First-principles data

hexagonal perovskite Ba3LaRu2O9, neutral Ag_i, pure-element reservoirs, 30-atom supercell / r²SCAN / E_f: 2.68 eV
Y2TiNbGe2 (space group P-4m2), neutral Nb_Y, pure-element reservoirs, 24-atom supercell / TM (remark: doubtful: it includes the strain energy of another functional's geometry) / E_f: 1.39 eV
RbTaSBr4 (space group C2), neutral Vac_Br (2-fold site), pure-element reservoirs, 28-atom supercell / r²SCAN (remark: doubtful: it includes the strain energy of another functional's geometry) / E_f: 2.76 eV
SnHf2MoS8 (space group C2/m), neutral Vac_S (next to 2 Hf and 1 Mo), pure-element reservoirs, 24-atom supercell / r2SCAN-L (remark: doubtful: it includes the strain energy of another functional's geometry) / E_f: 1.98 eV
ordered Cd0.75Hg0.25Se (space group Pmc2_1), neutral Hg_i, pure-element reservoirs, 32-atom supercell / HSE06 / E_f: 1.63 eV
TlAt (space group Fm-3m), neutral Vac_At, 32-atom cell, Tl-rich growth conditions / PET-MAD-S 1.6 (machine-learned potential) / E_f: -0.21 eV
Pb3SnSe3Te (space group Amm2), neutral Pb-on-Sn antisite, 32-atom cell, from the pure elements / PBEsol / E_f: -0.17 eV
Si4CGe3 (space group Pmm2), neutral Si vacancy (next to 4 Ge), 32-atom cell, from the pure elements / r²SCAN / E_f: 2.25 eV
Sn3Si8C3 (space group Cm), neutral Vac_Si (site 3 of 8), pure-element reservoirs, 42-atom supercell / HSE06 (remark: doubtful: it includes the strain energy of another functional's geometry) / E_f: 0.66 eV
Ti2NAs (space group P6_3/mmc), neutral Vac_N, pure-element reservoirs, 32-atom supercell / r²SCAN / E_f: 4.57 eV
CaMg2Zn9 (space group C2/m), neutral Vac_Mg, pure-element reservoirs, 36-atom supercell / HSE06 (remark: doubtful: it includes the strain energy of another functional's geometry) / E_f: 1.32 eV
HfTi4N4 (space group I4/m), neutral Ti_Hf, pure-element reservoirs, 36-atom supercell / PET-OMAD-S (machine-learned potential) / E_f: -0.19 eV